DFT results

* V5CoSi2 (P-4m2): PET-OMat-S (machine-learned potential) shear modulus (Hill average) 96.78 GPa, Young's modulus (Hill average) 248.2 GPa, elastic constant C11 318.4 GPa, elastic constant C12 135.6 GPa, elastic constant C13 103.1 GPa, elastic constant C33 390.5 GPa
* Ca2NCl (R-3m): HSE06@PBE calculated band gap 3.7 eV
* C6H12N2PdS4 (P-1), -1% biaxial strain in the (100) plane: HSE06+D3 calculated smallest direct gap 3.554 eV, energy relative to the unstrained cell 0.142 meV/atom, mean in-plane stress, positive in tension -0.128 GPa
* In3Te4 (R-3m), +2.25% shear strain between [11-20] and [0001]: HSE06+D3(BJ) calculated band gap 0.0 eV
* ScHf3C2Se2 (P3m1): r2SCAN meta-GGA density 9.946 g/cm³, mean distance to the nearest neighbour 2.418 Å, lattice constant a 3.440 Å, lattice constant c 12.42 Å, mean distance from the Se site to its 6 nearest neighbours 2.762 Å
* LaYSiN2O2 (P3m1): LAK hole mass (harmonic mean over directions) 1.815 m_e
* Ni8B3C (P422), biaxially strained by +1.2% in the (110) plane: MS-B86bl density of states within about 0.4 eV of the Fermi level 0.615 states/eV per atom
* Rb2CoF4 (I4/mmm), +1% uniaxial strain parallel to [110]: r2SCAN meta-GGA mean transverse strain -0.252 %
* La2FeAlSe6 (Fm-3m): r2SCAN meta-GGA density of states within about 0.2 eV of the Fermi level 0.546 states/eV per atom, spin polarisation near the Fermi level -34.94 %, largest spin moment on one atom 3.247 μB
* Ta2CrGe3C6 (P3m1): PBEsol+DMFT largest lasting moment of a d shell in the paramagnet 1.966 μB, largest instantaneous moment of a d shell 2.557 μB
* Li2CAs2 (I4/mmm): GGA-PBEsol elastic constant C11 35.03 GPa, elastic constant C12 10.23 GPa, elastic constant C13 15.31 GPa, elastic constant C33 16.11 GPa, elastic constant C44 -1.23 GPa
* Ta6PtAl (Pm-3), with the lattice vectors of V6PtAl: MACE-MPA-0 (machine-learned potential) longitudinal speed of sound in a polycrystal 5.854 km/s, transverse speed of sound in a polycrystal 2.877 km/s, elastic Debye temperature 400.1 K
* Si3Ge7 (I-4m2): PET-OMat-S (machine-learned potential) elastic constant C44 57.93 GPa, Poisson's ratio (Hill average) 0.206, Vickers hardness (empirical estimate) 7.173 GPa, longitudinal speed of sound in a polycrystal 5.443 km/s, transverse speed of sound in a polycrystal 3.312 km/s, elastic Debye temperature 384.6 K
* C2H5O3Re (P21/c), 4.5 GPa: r2SCAN+D3(BJ) (remark: doubtful: two programs disagree under rVV10) hole mass (harmonic mean over directions) 2.642 m_e
* Fe3Al4 (I4/mmm): r2SCAN meta-GGA (remark: doubtful: the cell is unstable against strain in DFT) elastic constant C11 69.20 GPa, elastic constant C12 147.7 GPa, elastic constant C13 86.78 GPa, elastic constant C33 181.6 GPa, elastic constant C44 113.9 GPa
* LaFe4Al8 (I4/mmm): TM density of states within about 0.4 eV of the Fermi level 0.564 states/eV per atom, spin polarisation near the Fermi level -36.40 %, largest spin moment on one atom 1.588 μB
* Mg2La3In (Cmmm): MS0 (remark: doubtful: it includes the strain energy of another functional's geometry) energy of formation -0.3 eV per atom
* KBiF6 (R-3): SevenNet-l3i5 (machine-learned potential) lowest optical phonon at the zone centre (negative if imaginary) 63.89 cm⁻¹
* CsVS2O8 (C2/m): r2SCAN meta-GGA mean distance from the Cs site to its 10 nearest neighbours 3.214 Å
* HfNiSi3 (P2/m): OFR2 density of states within about 0.2 eV of the Fermi level 0.180 states/eV per atom
* Gd2Rh3Al (R-3m): GGA-PBEsol lowest optical phonon at the zone centre (negative if imaginary) 75.65 cm⁻¹
* Cu5Hg2Al (I4/mmm): GGA-PBEsol density of states within about 0.2 eV of the Fermi level 0.252 states/eV per atom
* ScInS2 (P-3m1): PET-MAD-S 1.6 (machine-learned potential) (remark: without LO-TO splitting) top optical phonon 311 cm⁻¹
* Au9InSn2 (P-6m2), biaxially strained by -3% in the (0001) plane: r2SCAN meta-GGA (remark: doubtful) energy relative to the unstrained cell 6.739 meV/atom